Simulation summary

Crystal & Symmetry & System & Theory & Remark & Result \\
\hline
Os$_{8}$Al$_{4}$Ge$_{3}$Si$_{6}$ & C2/c & temperature: 300 & HSE06 & - & lattice thermal conductivity along the most conductive direction at 300 K from the Boltzmann transport equation with HSE06 2.52 W/m·K; mean lattice contribution to the thermal conductivity at 300 K with all elements monoisotopic (Boltzmann equation, HSE06) 2.16 W/m·K; τ$_{4ph}$⁻¹/τ$_{tot}$⁻¹ for heat-carrying phonons at T = 300 K (HSE06, Boltzmann equation) 16.2 %; HSE06 BTE mean free path Λ$_{50}$ at 50% thermal conductivity accumulation at 300 K 10.4 nm; lattice thermal conductivity along the a axis at 300 K from the Boltzmann transport equation with HSE06 1.79 W/m·K; κ$_{ph}$,b (300 K, HSE06 BTE) 2.52 W/m·K \\
VF$_{2}$ & Pa$\bar{3}$ & temperature: 300 & HSE06 & without scattering by spins & lattice thermal conductivity along the most conductive direction at 300 K from the Boltzmann transport equation with HSE06 14.97 W/m·K; mean lattice contribution to the thermal conductivity at 300 K with all elements monoisotopic (Boltzmann equation, HSE06) 14.97 W/m·K; lattice thermal conductivity along the a axis at 300 K from the Boltzmann transport equation with HSE06 14.97 W/m·K; κ$_{ph}$,b (300 K, HSE06 BTE) 14.97 W/m·K; c-axis lattice thermal conductivity at 300 K from the Boltzmann transport equation with HSE06 14.97 W/m·K \\